Computed values

A Zn atom (bonded to 5 O at 1.92 to 2.33 Å) in amorphous InGaZnO4 of low density (5.53 g/cm³) (defect-free, quenched sample 2) was studied in r2SCAN (remark: such values missed their lab check; a learned potential made the glass), where its ⁶⁷Zn quadrupole coupling constant (C_Q) equals 17.5 MHz and its asymmetry parameter η of the electric field gradient tensor equals 0.67.